YSe3 (C2); r²SCAN+rVV10 shifted to the HSE06 gap; computed onset above band gap 0.42 eV; onset of direct absorption at 10 per μm 2.38 eV; direct absorption at 589 nm 2.6 per μm; efficiency of an ideal solar cell 0.5 μm thick by direct absorption 18.0 %